Calculated properties

According to PBEsol on rescaled r2SCAN geometries, the F-N pair (F off-centre on a vacant Mo site and interstitial N) in Mo (space group Im-3m) (108-site supercell) (remark: not checked against measurements; may include binding to the vacancy beside F; the interaction reaches far, so further shells and periodic images may matter) has a binding energy (of the most stable configuration found, positive if they attract) of 1.899 eV.